Computed values

Cd3SnSeTe3 in P4/mmm by PET-OMAD-S (machine-learned potential) -> volume 27 Å3/atom
orthorhombic GaAl$_3$N$_3$P in Amm2, under 6 GPa pressure by HSE12s -> calculated band gap 0.3 eV
cubic SrCaCd$_2$ in Fm$\bar{3}$m by LDA (remark: without LO-TO splitting) -> ω$_{max}$(Γ) 158 cm-1
SrAgIn in Imm2 by OFR2 (remark: doubtful: it includes the strain energy of another functional's geometry) -> ΔH$_f$ -0.4 eV/atom
hexagonal ScTa$_3$Zr$_2$ in P$\bar{6}$2m, lattice fixed to that of ScHf$_3$Zr$_2$ by GGA-PBEsol -> ρλ along the c-axis 9.705 10⁻¹⁶ Ω m²
stannite Cu$_2$HgGeS$_4$, -0.5% equibiaxial strain in (110) by r2SCAN+SOC -> calculated band gap 0.3 eV [lab value: unstrained Cu2HgGeS4 (high-temperature orthorhombic, Pmn21): band gap = 1.6 eV]
rhombohedral Mg$_2$HfTiO$_6$ in R3, +0.75% uniaxial strain parallel to [0001] by r2SCAN-L -> calculated band gap 3.7 eV
monoclinic Ga$_6$PN$_3$Sb$_2$ in Cm by r²SCAN -> volume 19 Å3/atom